DFT results

1. unpassivated silicon (100) in the p(2×2) tilted-dimer structure, Cl atom (bonded to Si of the surface) of reacted ClF3 (split into Cl (on Si) and 3 × F (on Si)), coverage 0.85 per nm²: PBEsol ΔSCF on r2SCAN+rVV10 geometries (remark: other products may be lower) Cl 2p3/2 XPS peak position on a binding-energy scale zeroed at the adsorbate-free surface's vacuum level and calibrated with one measured line 203.90 eV
2. W(110) (clean surface), Cl atom (in AlCl; bonded to Al) of reacted AlCl3 (split into AlCl (on W) and 2 × Cl (on W)), coverage 0.88 per nm²: PBEsol ΔSCF on r2SCAN+rVV10 geometries (remark: its lab check passed, but had no case like this; other products may be lower; a charge-transfer final state, so the main line may lie higher) chlorine 2p3/2 electron binding energy below the Fermi level after calibration against a single experimental peak 198.75 eV
3. bare RuAl(110), Cl atom (bonded to Al and 2 Ru of the surface; one of 2 alike) of reacted SnCl4 (split into Cl2Sn (on Ru) and 2 × Cl (on Al and Ru)), coverage 1.00 per nm²: PBEsol ΔSCF on r2SCAN+rVV10 geometries (remark: its lab check passed, but had no case like this; other products may be lower) chlorine 2p3/2 electron binding energy below the Fermi level after calibration against a single experimental peak 198.97 eV
4. clean (100) surface of TiN, Cl atom (bonded to Ti of the surface) of reacted HCl (split into Cl (on Ti) and H (on Ti)), coverage 0.86 per nm²: PBEsol ΔSCF on r2SCAN+rVV10 geometries (remark: its lab check passed, but had no case like this; other products may be lower) chlorine 2p3/2 electron binding energy below the Fermi level after calibration against a single experimental peak 197.99 eV
5. amorphous Si3N4 with areal densities of 4.3 × 10¹⁴ NH2/cm² and 4.3 × 10¹⁴ NH/cm², Cl atom (bonded to Si; accepting an H bond from N; Cl-Si 2.21 Å) of intact adsorbed SiHCl3, coverage 0.86 per nm²: PBEsol ΔSCF on r2SCAN+rVV10 geometries (remark: its lab check passed, but had no case like this; one small patch, and a learned potential made the glass; the surface is metastable, as it has a lower form) Cl 2p3/2 XPS peak position on a binding-energy scale zeroed at the adsorbate-free surface's vacuum level and calibrated with one measured line 202.79 eV
6. Ir(111)-(2×2) with 0.25 ML of O in fcc sites, Cl atom (in Cl4Ta; bonded to Ta, and to Ir of the surface; Cl-Ta 2.79 Å, Cl-surface Ir 2.37 Å) of reacted TaCl5 (split into Cl4Ta (on Ir and O) and Cl (on Ir)), coverage 0.98 per nm²: PBEsol ΔSCF on r2SCAN+rVV10 geometries (remark: its lab check passed, but had no case like this; other products may be lower) chlorine 2p3/2 electron binding energy below the Fermi level after calibration against a single experimental peak 197.73 eV
7. bare NiSi(010), in the setting Pnma, whose b is the shortest axis, Cl atom (in Cl4Si2; bonded to Si; one of 2 alike) of reacted Si2Cl6 (split into Cl4Si2 (on Ni and Si) and 2 × Cl (on Si)), coverage 0.89 per nm²: r2SCAN ΔSCF on r2SCAN+rVV10 geometries (remark: its lab check passed, but had no case like this; the thin slab distorts; the surface is metastable, as it has a lower form; other products may be lower) chlorine 2p3/2 electron binding energy below the Fermi level after calibration against a single experimental peak 198.93 eV
8. hydroxylated α-cristobalite SiO2(101) (single silanols, 4.9 OH/nm²), Cl atom (in Cl3HfMgO; bonded to Hf) of the adsorbed product of the step Mg-O-H* + HfCl4 → Mg-O-HfCl3* + HCl (earlier: MgCp2 binds at O-H and loses Cp as CpH, then H2O replaces the grafted group's Cp with OH, releasing CpH), coverage 0.61 per nm²: PBEsol ΔSCF on r2SCAN+rVV10 geometries (remark: its lab check passed, but had no case like this; the product may have lower forms) Cl 2p3/2 XPS peak position on a binding-energy scale zeroed at the adsorbate-free surface's vacuum level and calibrated with one measured line 204.87 eV